formula & space group & theory & ΔE$_{f}$ [eV per atom] \\
\hline
trigonal Ta$_{3}$NbGa$_{2}$B$_{2}$ & #156 & r2SCAN meta-GGA & -0.54 \\
tetragonal V$_{4}$CrNi & #123 & r2SCAN meta-GGA & -0.03 \\
tetragonal Ba$_{2}$Zn$_{3}$Al$_{4}$Sn & #115 & r2SCAN meta-GGA & -0.30 \\
orthorhombic MnIr$_{5}$ & #65 & r2SCAN meta-GGA & -0.16 \\
tetragonal Fr$_{2}$ZnF$_{5}$ & #123 & r2SCAN meta-GGA & -2.50 \\
Hf6GaSb2 & P-62m & r2SCAN meta-GGA & -0.57 \\
monoclinic AlIrCl$_{6}$ & #5 & r²SCAN+rVV10 & -1.32 \\
tetragonal La$_{2}$NiPtC & #123 & r2SCAN meta-GGA & -0.62 \\
monoclinic Na$_{3}$PuTi$_{2}$S$_{6}$ & #12 & r2SCAN meta-GGA & -1.68 \\
tetragonal BaIrPtGa$_{2}$ & #129 & r2SCAN meta-GGA & -0.73 \\
orthorhombic Tl$_{2}$VCl$_{3}$F & #71 & r²SCAN+U+rVV10 & -1.63 \\
rhombohedral Pb$_{2}$ZnCoO$_{6}$ & #146 & r²SCAN+U & -1.23 \\
Hf4FeN2 & Cmcm & r2SCAN meta-GGA & -1.18 \\
monoclinic YbCuW$_{2}$O$_{8}$ & #13 & r2SCAN meta-GGA & -2.39 \\
monoclinic Y$_{6}$C$_{2}$PSe$_{3}$ & #12 & r2SCAN meta-GGA & -1.62 \\
C16H14CoN2O5 & P-1 & r²SCAN+rVV10 & -0.33 \\
orthorhombic RbErBeSe$_{3}$ & #63 & r²SCAN+rVV10 & -1.64 \\
monoclinic RhZn$_{2}$Ga & #11 & r2SCAN meta-GGA & -0.38 \\
triclinic C$_{6}$H$_{10}$O$_{3}$ & #2 & r²SCAN+rVV10 & -0.44 \\
rhombohedral Y$_{8}$GaAs$_{3}$Se$_{4}$ & #166 & r2SCAN meta-GGA & -1.84 \\
cubic Fr$_{2}$NaYbAt$_{6}$ & #225 & r²SCAN+rVV10 & -1.33 \\
orthorhombic K$_{2}$UAsS$_{5}$ & #36 & r²SCAN+rVV10 & -1.16 \\
orthorhombic Sr$_{2}$Pt$_{2}$Ga & #71 & r2SCAN meta-GGA & -0.91 \\
WFe$_{2}$ Laves phase & - & r2SCAN meta-GGA & 0.13 \\